Formula, Symmetry, System, Method, Remark, Result
alpha′-CoFe, -, "Pd dopant on a Co site, Pd doping level: 12.5%", DFT-PBE, doubtful, average DOS within approximately ±0.4 eV of the Fermi level 0.805 states/eV per atom; degree of spin polarisation around E_F -63.13 %
V3W, Fm-3m, -, DFT-PBE, -, average DOS within approximately ±0.4 eV of the Fermi level 1.319 states/eV per atom; alloy formation energy referenced to the Im-3m phases of vanadium and tungsten -36.11 meV atom⁻¹
NiZnAl4, I422, "Ag substituting for Zn, 1 in 4", r²SCAN+SOC, -, average DOS within approximately ±0.4 eV of the Fermi level 0.365 states/eV per atom
MgCu2-type SrAl2, "Fd-3m, No. 227", "Ba dopant on a Sr site, Ba doping level: 12.5%", PBE+D3, -, average DOS within approximately ±0.4 eV of the Fermi level 0.491 states/eV per atom
AgAl3, C2/m, -, DFT-PBEsol, doubtful, average DOS within approximately ±0.4 eV of the Fermi level 0.314 states/eV per atom
WN (tungsten mononitride), "P3m1, No. 156", "neutral W vacancy defect, supercell size: 36 atoms", DFT-PBEsol, -, average DOS within approximately ±0.4 eV of the Fermi level 0.578 states/eV per atom
Re, P63/mmc, "neutral Re interstitial, 36-atom cell", DFT (LDA), -, average DOS within approximately ±0.4 eV of the Fermi level 0.744 states/eV per atom
Pt2CuAl6, P-3m1, "neutral Cu vacancy, 36-atom cell", AM05, doubtful, average DOS within approximately ±0.4 eV of the Fermi level 0.334 states/eV per atom